Simulation summary

1. Cd2HgZn3S6 in Pm, neutral antisite Hg on the Cd sublattice (Hg_Cd) (site 2 of 2), 24-atom cell: HSE06 hybrid DFT calculated widest band gap in the vicinity of the Fermi level 1.840 eV, calculated ε(lowest unoccupied) − ε(highest occupied) 1.840 eV
2. Y2VPO8 in I-4m2: GGA-PBEsol calculated widest band gap in the vicinity of the Fermi level 3.081 eV, calculated ε(lowest unoccupied) − ε(highest occupied) 3.081 eV